{"compound": "TiCoAl", "space_group": "Cmcm", "system": "(001) surface, 8.0 Å film", "method": "HSE12s", "calculated band gap [eV]": 0.00}
{"compound": "MgGaAs(001) slab", "space_group": "C2, monoclinic", "system": "d_slab = 22.5 Å", "method": "rVV10", "remark": "doubtful: the cells may differ in a second way, such as a distortion that only some of them made, so their differences needn't come from the stated change", "calculated band gap [eV]": 0.00}
{"compound": "Mn₃FeB₄", "space_group": "Pm, monoclinic", "method": "r2SCAN+SOC", "calculated band gap [eV]": 0.00}
{"compound": "NaVF₄(001) slab", "space_group": "P2₁/c, monoclinic", "system": "d_slab = 7.3 Å", "method": "HISS", "calculated band gap [eV]": 4.80}
{"compound": "ordered Mg₀.₅Cd₀.₅S₀.₅Se₀.₅(110) slab", "space_group": "P4/mmm, tetragonal", "system": "d_slab = 16.3 Å", "method": "HISS", "calculated band gap [eV]": 1.20}
{"compound": "Cu₂CdSiTe₃S", "space_group": "Pc, monoclinic", "method": "HSE12s", "calculated band gap [eV]": 1.44}
{"compound": "In2ZrF6", "space_group": "C2/m", "system": "(010) surface, 3.9 Å film", "method": "HSE06", "calculated band gap [eV]": 4.83}
{"compound": "Zr2Pt2TeS2Se5", "space_group": "Pm", "method": "HSE06", "calculated band gap [eV]": 0.00}
{"compound": "Hf4ZrC5", "space_group": "I4/m", "system": "(110) surface, 10.3 Å film", "method": "HSE06", "calculated band gap [eV]": 0.00}
{"compound": "V₃SiC", "space_group": "Cmcm, orthorhombic", "method": "HISS", "calculated band gap [eV]": 0.00}
{"compound": "TaIr2Ga", "system": "(100) film, about 8 Å thick ({110} on the underlying tetragonal axes)", "method": "r2SCAN", "calculated band gap [eV]": 0.00}
{"compound": "Y₂NiF₈(110) slab", "space_group": "C2/m, monoclinic", "system": "d_slab = 16.5 Å", "method": "r2SCAN+rVV10", "calculated band gap [eV]": 3.26}
{"compound": "rock-salt ThN", "space_group": "Fm-3m", "system": "(001) surface, 10.2 Å film", "method": "HISS", "calculated band gap [eV]": 0.00}
{"compound": "Ag₃Al₅", "space_group": "Cm, monoclinic", "method": "r2SCAN+SOC", "calculated band gap [eV]": 0.00}
{"compound": "MoCo₂Pt", "space_group": "I4̄m2, tetragonal", "method": "HSE06", "calculated band gap [eV]": 0.00}
{"compound": "CsScTe₂", "space_group": "Cmcm, orthorhombic", "method": "HSE06", "calculated band gap [eV]": 1.65}
{"compound": "KTlAu₂Te₂(112̄0) slab", "space_group": "P3̄m1, trigonal", "system": "d_slab = 7.0 Å", "method": "HSE06", "calculated band gap [eV]": 1.64}
{"compound": "NiPtBi₃", "space_group": "P2₁/m, monoclinic", "method": "HSE06", "calculated band gap [eV]": 0.00}
{"compound": "MgLaSn", "space_group": "I4/mmm", "system": "(100) surface, 9.1 Å film", "method": "r2SCAN+SOC", "calculated band gap [eV]": 0.00}
{"compound": "ScOCl", "space_group": "Pmmn", "system": "sheet, 1 layer", "method": "HSE06+D3", "calculated band gap [eV]": 6.07}
{"compound": "La₃PAs₂(100) slab", "space_group": "Immm, orthorhombic", "system": "d_slab = 8.6 Å", "method": "HSE06", "calculated band gap [eV]": 0.65}
{"compound": "ordered Mg₂Si₀.₅Ge₀.₅O₄", "space_group": "P3m1, trigonal", "method": "PBEsol0", "calculated band gap [eV]": 6.73}
{"compound": "Ba₂Se₃(010) slab", "space_group": "Cmc2₁, orthorhombic", "system": "d_slab = 8.8 Å", "method": "HSE12", "calculated band gap [eV]": 2.65}
{"compound": "ordered LaCuAs₀.₇₅P₀.₂₅", "space_group": "Imm2, orthorhombic", "method": "PBEsol", "calculated band gap [eV]": 0.00}
{"compound": "KIrS2", "space_group": "R-3m", "system": "(11-20) surface, 9.3 Å film", "method": "HSEsol", "calculated band gap [eV]": 1.18}
{"compound": "La3NPSb", "space_group": "P21/m", "system": "(010) surface, 12.9 Å film", "method": "HSE06", "calculated band gap [eV]": 0.80}
{"compound": "Sr4Ir2NiPtGa8", "space_group": "Cm", "method": "rVV10", "calculated band gap [eV]": 0.00}
{"compound": "YAgSe₂(100) slab", "space_group": "P4̄2₁m, tetragonal", "system": "d_slab = 13.2 Å", "method": "HSE06", "calculated band gap [eV]": 2.26}
{"compound": "NbRh", "space_group": "Pmma, orthorhombic", "measured": "band gap = 0 eV (B19, a metal, no gap)", "method": "HSE12s+SOC", "calculated band gap [eV]": 0.00}
{"compound": "Ru₅PdGa₆(001) slab", "space_group": "Immm, orthorhombic", "system": "d_slab = 6.4 Å", "method": "HSE12s", "calculated band gap [eV]": 0.00}
{"compound": "PoBiBr", "space_group": "P3m1, trigonal", "method": "HSE06+D3(BJ)", "calculated band gap [eV]": 1.18}
{"compound": "Sc₃In₂Se₆", "system": "(010) slab, slab thickness of about 12 Å, surface indexed in the ordered cell", "method": "HISS+SOC", "calculated band gap [eV]": 0.00}